HISS gives a +2 charged peroxide defect (self-trapped holes) in melt-quenched amorphous InGaZnO₄ (3 K/ps) (within a few Å of an O site at the valence band maximum, originally coordinated to one Ga (1.82 Å) and three Zn (1.98, 2.02, 2.11 Å)) (remark: a learned potential made the glass; not checked against measurements, and a related check on crystals missed; a single hole may be bound too weakly; one site in one model) a U_eff of -0.90 eV.